First-principles data

Fm-3m TiN(100) on R-3m GeSb2Te4(0001) by r2SCAN+rVV10 → shortest interatomic distance across the interface 3.09 angstrom, interface dipole (ID) -1.28 eV
CaO(100)/AlGaAs$_{2}$(100) [zincblende (110)] interface by r2SCAN+rVV10 → work of separation 0.773 J m⁻², shortest interatomic distance across the interface 1.83 angstrom, interface dipole (ID) -3.05 eV
Rb$_{2}$SnCl$_{6}$(110)/InP(110) interface by r2SCAN+rVV10 → work of separation 0.360 J m⁻², shortest interatomic distance across the interface 2.11 angstrom, interface dipole (ID) 0.117 eV
HfSi–HfO$_{2}$ interface by DFT (r2SCAN) (remark: a learned potential made the glass; this method failed a lab check: effective work function on HfO₂) → EWF 3.58 eV
Si$_{0.6}$Zn$_{0.4}$O$_{1.6}$ gate dielectric on 4H-SiC by r2SCAN with hybrid band edges (remark: a learned potential made the glass; this method failed a lab check: barrier for electrons) → conduction band offset (Si$_{0.6}$Zn$_{0.4}$O$_{1.6}$ relative to 4H-SiC) 1.01 eV
PbI$_{2}$/Sb$_{2}$Te$_{2}$Se bilayer by r2SCAN+rVV10 → interlayer binding energy 10.7 meV/Å^2, interlayer spacing 3.75 angstrom, interfacial dipole shift -0.0392 eV
TiW(110) [bcc (110)]/La$_{2}$O$_{2}$Te(103) interface by r2SCAN+rVV10 (remark: this method failed a lab check: work of separation) → work of separation 1.74 J m⁻²
P63/mmc Nd(0001) on P63mc ZnO(0001)B, fit 2 by r2SCAN+rVV10 with HSE06 band edges (remark: this method failed a lab check: a barrier's change between two metals on one substrate; 4f levels left out) → Schottky barrier height for electrons -0.388 eV, Schottky barrier height for holes 2.91 eV
Mg(0001)/NdSb(100) interface by r2SCAN+rVV10 → work of separation 0.933 J m⁻², shortest interatomic distance across the interface 2.86 angstrom, work function of Mg minus that of NdSb -0.120 eV
2L-PdS$_{2}$ by r2SCAN+rVV10 → layer-breathing force constant per unit area (K$_{z}$) 80.6 GPa/nm, tangential stiffness 23.1 GPa/nm, interlayer gap measured between outermost atom centers 2.51 angstrom
SrCl$_{2}$(111) contacted by Nb$_{4}$AlC$_{3}$(0001) by r2SCAN+rVV10 with HSE06 band edges (remark: this method failed a lab check: a barrier's change between two metals on one substrate) → Schottky barrier height for electrons 1.99 eV, Schottky barrier height for holes 4.65 eV
P4/mmm CoPt(100) on R-3 SbI3(01-12) by r2SCAN+rVV10 (remark: this method failed a lab check: work of separation) → work of separation 1.62 J m⁻²